Ca2AgSn [Amm2]
functional: PBE+D3(BJ)
remark: doubtful: it includes the strain energy of another functional's geometry
formation energy: -0.50 eV/atom